Task: estimate the r2SCAN result for HfNbB3 (Cmcm).
Answer: C11 473 GPa, C12 137 GPa, C13 145 GPa, C22 587 GPa, C23 89.5 GPa and C33 583 GPa

Q: What does r2SCAN give for Na3BeO3 (P21/c)?
A: The energy above the convex hull is 57 meV/atom, the cohesive energy of the solid is 3.99 eV atom⁻¹ and the calculated density is 2.62 g/cc.